formula	space group	case	method	result
Al<sub>3</sub>CuTi<sub>2</sub>	#156	-	MACE-MPA-0 (machine-learned potential)	shear modulus (Hill average) 33.78 GPa; Young's modulus (Hill average) 90.52 GPa; elastic constant C11 118.0 GPa; elastic constant C12 80.89 GPa; elastic constant C13 66.74 GPa; elastic constant C33 197.0 GPa
kesterite-type ZnCu<sub>2</sub>GeTe<sub>4</sub>	-	Cl-for-Te substitution, 1/16 substitution	r2SCAN	substitution energy -0.3 eV
N<sub>5</sub>S<sub>5</sub>Cl	#15	Se-for-Cl substitution, 1/4 substitution	rVV10	net spin moment of the cell 1 μB; largest spin moment on one atom 0.549 μB
Al<sub>2</sub>Co	#123	-	r2SCAN	density of states within about 0.4 eV of the Fermi level 0.395 states/eV per atom